formula  space group  case  theory  remark  magnetic moment [μB/atom]
CaCo2As2  P4/nmm  -  HISS  -  0.22
CoTeO3 (cobalt(II) tellurite)  Pnma  -  PBE0  not the ground state  0.60
VSe2  R3m  sheet, 2 layers  rVV10  -  0.32
Ba8Ga3FeSe4  Cm  -  r²SCAN  -  0.16
CuAgIrBr6  R3  -  optB86b-vdW  -  0.11
Mn2FeCo  -  (11-20)-oriented film, about 7 Å thick  PBEsol  doubtful  1.03
Co2PtNi3Al6  -  (100)-oriented film, about 12 Å thick ({102} on the underlying tetragonal axes)  PBEsol  -  0.04
(100) Mg4MnSTe4 surface  I-4  14.7 Å film  r²SCAN  -  0.50